scandium oxyfluoride (Pmmn) | DSH | calculated minimum vertical band gap: 8.571 eV